Calculated properties

According to r²SCAN+rVV10, the reaction HfCl4 → HfCl3* + Cl* at a full inhibitor layer of dichlorodimethylsilane (bound by SiMe2Cl2 + H* → SiC2H6Cl* + HCl; 3.3 per nm²), less one molecule per cell, on amorphous HfO2 with 6.7 OH per nm² (1.19 nm² cell) (remark: not checked against measurements; one patch of a glass that a learned potential made) has a reaction energy with the products still adsorbed, referenced to the separated reactants of -1.19 eV.